Within DFT-HSE06, K7NaO4 in Imm2 is found to have a volume of 24.6 Å³ per atom.
Within PET-OMAD-S (machine-learned potential), Pt7Cu2 in P-31m is found to have an energy of formation of -0.09 eV per atom.
Within EAM (force field), CoNi2Cu5 in R3m is found to have a lowest optical phonon at the zone centre (negative if imaginary) of 46.84 cm⁻¹.
Within vdW-DF2, a neutral vacancy on the Sb sublattice (8-fold site) in La3ZrSb5 in P6_3/mcm, No. 193 (relative to the pure elements, supercell of 36 atoms) (remark: doubtful: it includes the strain energy of another functional's geometry) is found to have a defect formation energy of 0.84 eV.
Within DFT-HSE06, a neutral C-on-Si antisite (site 5 of 7) in Sn2Si7C in R3m, No. 160 (relative to the pure elements, supercell of 40 atoms) (remark: doubtful: it includes the strain energy of another functional's geometry) is found to have a defect formation energy of 2.18 eV.
Within HISS, a (100)-oriented orthorhombic yttrium indium oxide surface (8.7 Å thick film) is found to have a calculated smallest direct gap of 4.041 eV.
Within r²SCAN+D3(BJ), a neutral Ta-on-vanadium antisite in V2TaNbO8 in Immm, No. 71 (relative to the pure elements, supercell of 36 atoms) (remark: doubtful: the run may have ended in a false, metastable or unconverged electronic or spin state) is found to have a defect formation energy of -1.17 eV.
Within rev-vdW-DF2, an ultrathin sheet of HfSeHBr in R3m, No. 160 (thickness of 2 layers) is found to have a mean electron mass of 0.44 electron masses.
Within r²SCAN-L, a neutral Sn vacancy in Si2GeSn in I212121 (32-atom cell, from the pure elements) (remark: doubtful: it includes the strain energy of another functional's geometry) is found to have a defect formation energy of 3.03 eV.
The neutral Pb self-interstitial in PbO (lead(II) oxide) in I4/m, No. 87 (Pb-rich environment, 24 atoms per supercell) was studied in PET-OMAD-S (machine-learned potential) (remark: doubtful: it includes the strain energy of another functional's geometry), where its defect formation energy equals 1.33 eV.
SrLaCu2As2 in P-3m1 was studied in HISS, where its density of states within about 0.4 eV of the Fermi level equals 0.262 states/eV per atom.
a (010)-oriented ZrMo3C2N2 surface in C2/m, No. 12 (7.4 Å thick film) was studied in PET-OMat-S (machine-learned potential), where its surface energy equals 2.14 J/m².
Within DFT (LDA), Se substituting for As (next to 4 Al) in Ga3Al2As3Sb2 in C2 (1 in 9) is found to have a calculated gap between filled and empty levels of 0.000 eV.
Within DFT-HSE06, Zn2CuAg in Imma, No. 74 is found to have a density of states within about 0.4 eV of the Fermi level of 0.223 states/eV per atom.
Substitutional Co on the Cu site in Ba2CuO4 in I4/mmm, No. 139 (1/5 substitution) was studied in DFT-PBEsol, where its density of states within about 0.4 eV of the Fermi level equals 0.576 states/eV per atom, its spin polarisation near the Fermi level equals -23.88 %, its net spin moment of the cell equals 3.179 μB and its largest spin moment on one atom equals 1.651 μB.
Within DFT-PBEsol, Hf4Ni3P8 in P-4m2, No. 115 is found to have an elastic constant C33 of 245.1 GPa, an elastic constant C44 of 95.74 GPa and a Poisson's ratio (Hill average) of 0.284.